formula; space group; system; theory; result
Y2InTe4; R-3m; -; optB86b-vdW; formation enthalpy -1.0 eV/atom
BiLa₂NaSSe; P3̄m1; (011̄2) face; r2SCAN+rVV10; surface energy σ 0.7 J/m2
roquesite (copper indium sulfide); -; -; DD-r2SCANH with spin-orbit coupling; Eg^dir − Eg (DD-r2SCANH) 0.00 eV
F₄O₄Ti₃; C222; -; r2SCAN+U; "theoretical density 3.48 g/cm³; E_compound − E_competing phases 117 meV/atom"
NiO₂Pt; R3̄m; -; DFT (r2SCAN); compression modulus 225 GPa
NaC4; Immm; -; DFT (r2SCAN); compression modulus 71 GPa
As₄SiSnZn₂; I4̄; -; DFT (r2SCAN); calculated Eg 1.0 eV
Mg₄Zr; P6̄m2; -; DFT (r2SCAN); formation enthalpy 0.0 eV/atom
As₆BeZn₈; P1̄; -; hybrid DFT (HSE06); calculated Eg 1.0 eV
CuO₄Tc; P3₁21; -; r2SCAN+U; "theoretical density 3.77 g/cm³; E_compound − E_competing phases 20 meV/atom"
CoNi₈; I4/mmm; (110) face; DFT (r2SCAN); vacuum work function 4.9 eV
AuCd₂GaTe₄; I4̄2m; temperature: 300; Boltzmann equation in r2SCAN+rVV10; "average lattice thermal conductivity at room temperature from the Boltzmann transport equation with r2SCAN 0.58 W/m-K; smallest principal value of the lattice thermal conductivity tensor at room temperature from the Boltzmann transport equation with r²SCAN 0.56 W/m-K; anisotropy factor κ_lat(max)/κ_lat(min) at room temperature from the BTE with the r2SCAN meta-GGA 1.06; r2SCAN BTE mode-averaged phonon linewidth normalized by frequency at room temperature 7.02 %; proportion of κL due to wave-like phonon tunnelling at room temperature (Boltzmann equation, r2SCAN) 19.20 %"